Computed values

r2SCAN run on Si5CGe4 (#119), +2.4% shear strain between [110] and [001] finished: D(E) averaged from about 0.2 eV below to about 0.2 eV above EF = 0.028 states/eV per atom, total energy per atom referenced to zero strain = 2.804 meV/atom, stress in shear = 2.000 GPa
PBEsol run on AgAuCuSbTe4 (#16) finished: D(E) averaged from about 0.2 eV below to about 0.2 eV above EF = 0.580 states/eV per atom
LDA run on Pd5Ni (#123) finished: D(E) averaged from about 0.2 eV below to about 0.2 eV above EF = 1.923 states/eV per atom, degree of spin polarisation around EF = -29.25 %, largest atomic spin magnetic moment = 0.835 μ_B
rVV10 run on YAg2 (#139) finished: D(E) averaged from about 0.2 eV below to about 0.2 eV above EF = 0.434 states/eV per atom, average vF = 5.649 10⁵ m/s
PBEsol run on ZrTiZn4 (F-43m) finished: D(E) averaged from about 0.2 eV below to about 0.2 eV above EF = 0.720 states/eV per atom, degree of spin polarisation around EF = -30.00 %, G_VRH = 67.53 GPa, E_VRH = 170.4 GPa, elastic constant C11 = 205.8 GPa, elastic constant C12 = 76.14 GPa
r2SCAN+rVV10 run on ScZr3O (#221) finished: D(E) averaged from about 0.2 eV below to about 0.2 eV above EF = 0.996 states/eV per atom
r2SCAN run on HfNb3N4 (#47) finished: D(E) averaged from about 0.2 eV below to about 0.2 eV above EF = 0.441 states/eV per atom
PBEsol run on BaCaIrAgN (Imma), +1% biaxial strain in the (001) plane finished: D(E) averaged from about 0.2 eV below to about 0.2 eV above EF = 0.405 states/eV per atom, total energy per atom referenced to zero strain = 2.726 meV/atom, mean in-plane normal stress in the tension-positive convention = 1.994 GPa
r2SCAN run on WPtAg (#129), -2.4% biaxial strain in the (001) plane finished: D(E) averaged from about 0.2 eV below to about 0.2 eV above EF = 0.476 states/eV per atom, total energy per atom referenced to zero strain = 23.23 meV/atom, mean in-plane normal stress in the tension-positive convention = -9.173 GPa
optB88-vdW run on In2BBi3 (#8) finished: D(E) averaged from about 0.2 eV below to about 0.2 eV above EF = 0.518 states/eV per atom
optB88-vdW run on Pd2InGa (P4/mmm) finished: D(E) averaged from about 0.2 eV below to about 0.2 eV above EF = 0.357 states/eV per atom, average vF = 7.990 10⁵ m/s
SCAN run on Cu3Au-type NbIr3 finished: D(E) averaged from about 0.2 eV below to about 0.2 eV above EF = 0.334 states/eV per atom, average vF = 6.577 10⁵ m/s
PBEsol run on La2RhGa (#123) finished: D(E) averaged from about 0.2 eV below to about 0.2 eV above EF = 0.799 states/eV per atom, average vF = 4.056 10⁵ m/s, elastic constant C11 = 111.9 GPa, elastic constant C12 = 70.68 GPa, elastic constant C13 = 55.22 GPa, elastic constant C33 = 77.29 GPa
HISS run on SrMgZnGa2 (I-4m2), at 1 GPa finished: D(E) averaged from about 0.2 eV below to about 0.2 eV above EF = 0.368 states/eV per atom
LDA run on NbWTiC3 (#38) finished: D(E) averaged from about 0.2 eV below to about 0.2 eV above EF = 0.664 states/eV per atom
LDA run on Mg2ScZn (#99) finished: D(E) averaged from about 0.2 eV below to about 0.2 eV above EF = 0.743 states/eV per atom